Computed values

Co1 Si1 Ti1 (P6̄2m, No. 189) / PET-OMat-S (machine-learned potential) / cell volume per atom: 13.0 Å³ per atom
Co9 Ta2 Ti1 (P4/mmm, No. 123), at 2.5 GPa / PET-OMat-S (machine-learned potential) / cell volume per atom: 11.7 Å³ per atom